DFT results

crystal, symmetry, case, method, remark, defect formation energy [eV]
Ga3In4As2Sb5, #1, "neutral antisite indium on the arsenic sublattice (next to 4 Ga and 2 In), supercell size: 28 atoms, reference: pure elements", HSE06, doubtful: it includes the strain energy of another functional's geometry, 0.17